Simulation summary

Hf2Si2O5N2 in the amorphous state, reaction Si-O + H2O → Si-OH + H-O of one molecule with one Si-O bond, at one 1.59 Å bond picked as typical, with the attacked Si bonded to 3 O and 1 N, and the leaving O to 2 Si at an angle of 171° to the bond by r2SCAN+rVV10 (remark: this method missed its lab check on reaction energies; a learned potential made the glass; other bonds change too; the search is unsure in glasses with a metal; the attacked bond doesn't fully break) => ΔE_rxn (vs. free molecule + empty glass, negative = favourable) 0.72 eV
α-quartz silica, substitutional Te on the O site, net spin 2 μB at charge +2 and 1 μB at charge +1, in a metastable form at charge +1 by HISS => mass-weighted structural difference ΔQ = (Σ mi ΔR_i²)^½ between charge states +2 and +1 3.32 amu^½ Å, maximum ionic displacement between the +2 and +1 charge states 0.22 Å
the reaction cyclo[CH2CH2CH2CH2CHCH]* → cyclo[CH2CH2CH2CHCHCH]* + H* on Al-terminated γ-TiAl(110) by rev-vdW-DF2 => r(C···H) of the scissile bond in the transition structure 1.65 Å, magnitude of the imaginary vibrational wavenumber at the saddle point, slab kept rigid 1050 cm^-1, net Bader charge of the adsorbate at the transition state -0.88 e, ZPE difference between transition state and initial state -0.21 eV
β-Si3N4(0001) (NH2: 6.0 nm⁻², NH: 6.0 nm⁻²), band of the antisymmetric Si-H stretch of SiH2 bonded to I and N (one mode per cell) at the reacting site after the step N-H* + SiH2I2 → N-SiH2I* + HI, 1.5 nm² cell by r2SCAN+rVV10 (remark: not checked against measurements; the product may have lower forms) => out-of-plane IR intensity per cell 0.2 km/mol
reaction Ni(tmeda)Cl2* + Al(N(CH3)2)2* → Ni(tmeda)Cl* + Al(N(CH3)2)2Cl* on Al/Ni-terminated NiAl(110), tmeda: tetramethylethylenediamine by rev-vdW-DF2 (remark: this method missed its lab check; no saddle was found on the path) => top of the proposed energy profile, referenced to the individually adsorbed reactants 0.29 eV
the gas-phase ion-pair formation e⁻ + LaOBr → LaBr⁺ + O⁻ + e⁻ by B2GP-PLYP-D3(BJ)//ωB97X-D3(BJ) (remark: not checked against measurements) => minimum energy thermochemically required for the reaction at 0 K 11.93 eV
CH3C* + O* → CH2C* + OH* step on the (111) surface of Ni by harmonic transition-state theory on optB88-vdW//rev-vdW-DF2 (remark: the same calculation in rev-vdW-DF2 missed its lab check on barriers) => log10 of the site-normalized forward rate constant in s⁻¹ at unit coverages, 200 °C -0.3, log10 of the site-normalized forward rate constant in s⁻¹ at unit coverages, 300 °C 2.0, log10 of the site-normalized forward rate constant in s⁻¹ at unit coverages, 400 °C 3.6, log10 of the reverse rate constant in s⁻¹ at 300 °C, per site at unit coverages 6.2
MFM capacitor of tetragonal (P4mm) BaTiO3 (001) with its Ir-terminated IrAl(001) top and bottom electrodes shorted, 16 cation planes thick, ending in TiO2 below and BaO above, CsCl-type IrAl strained to fit the film, abrupt single-domain model, polarized toward the top interface by r2SCAN+rVV10 (remark: not checked against measurements; the electrode is strained by up to 6.2%) => out-of-plane internal field E_int in the film (positive if parallel to the polarization) 1.2 MV/cm
Mo(110) with 3.6×10¹⁴ Cl/cm² on its terrace, etch step *MoCl + *Cl → MoCl2(g) (the Mo is an adatom, and takes Cl from the terrace), 1.12 nm² cell by rev-vdW-DF2//r2SCAN+rVV10 (remark: not checked against measurements) => ΔE_rxn (to adsorbed products) 0.13 eV, energy of reaction forming the adsorbed product, lowest-energy structure found -0.23 eV
wurtzite AlN with Mg on 8.33% of the cation sites and Hf on 8.33% of the cation sites, (0001) film at +3% biaxial strain, one quasi-random Al40Mg4Hf4N48 cell, single domain by GGA-PBEsol (remark: not checked against measurements) => piezoelectric constant e33 2.95 C/m2, piezoelectric constant e31 -0.59 C/m2, piezoelectric constant e15 -0.13 C/m2, thin-film piezoelectric stress constant e31,f (clamped) -2.38 C/m2
aqueous-phase [Ru(CH2N5)(H2O)5]+, octahedral, singlet, ligand bound by 1 ring N; ligand, in any protonation state: 5-aminotetrazolate by ωB97M-V/SMD//B3LYP-D4 with no outer waters => Ru–N(ring) Wiberg bond index 0.51, lowest Ru–OH2 Wiberg bond index 0.22, max. WBI(Ru–OH2) 0.29
product-side complex on the gas-phase ligand-exchange pathway from Co(CH2CHCH2)(CO)3 + SiH2Cl2 to CoCl(CO)3 + SiH2ClCH2CHCH2, singlet by PW6B95-D3(BJ)//ωB97X-D3(BJ) (remark: not checked against measurements) => H(298 K) − ΣH(free reactants, 298 K) 18.8 kJ/mol
gas-phase dissociation YMeCl2⁻ → YMeCl⁻ + Cl by ωB97M-V//ωB97X-D3(BJ) (remark: not checked against measurements) => 0 K dissociation energy 5.35 eV
perovskite SrTiO3 with 1 Hf for Ti in 4 formula units, (001) film clamped to the lattice of SrRuO3, space group P1, pseudocubic axes a ≤ b by GGA-PBEsol (remark: not checked against measurements; functionals give different space groups; for one orientation of the dopants; omits the quantum motion that keeps real SrTiO3 non-polar; includes local shifts around the defects) => mean Ti polar displacement ⟨ua⟩ 0.011 Å, b component of the average Ti polar displacement 0.010 Å, mean polar displacement Δ_Ti along c 0.091 Å
HCl-adsorbed hydroxylated hexagonal La2O3(0001) (6.7 HCl nm⁻², rearranged OH termination), reaction HCl(g) → HCl(surface, split or whole), 1.20 nm² cell by RPBE//r2SCAN+rVV10 (remark: not checked against measurements; a rebuilt layer, which a real surface needn't reach) => integral reaction energy at this coverage, averaged from zero coverage -1.50 eV, mean ΔE_rxn from 5.0 nm⁻² up to this coverage -2.02 eV
the reaction O3* → O2* + O* on Rh(111) precovered with 9.9 O per nm², 1.01 nm² cell by harmonic transition-state theory on RPBE//rev-vdW-DF2 (remark: the layer rearranges into a higher form than its reference, and a lower one may exist; the saddle has no imaginary mode on a rigid slab; the search may have missed a lower arrangement of the layer) => log10 of the reverse rate constant in s⁻¹ at 300 °C, per site at unit coverages 2.8